Simulation summary

Formula & Case & Functional & Remark & q$_{TS}$(Br) of the reacting atom (Bader) [e] \\
\hline
Cu(111) at a terrace loading of 4.6 Br/nm² & etch step *CuBr + *Br → CuBr2(g) (the Cu is an adatom, and takes Br from the terrace), 0.88 nm² cell & r2SCAN+rVV10 & the saddle may be that of another motion & -0.44 \\